With DFT-PBE, we obtain for a sheet of InGaSSe (-1.5% biaxial strain in its plane) an electron affinity of 4.47 eV.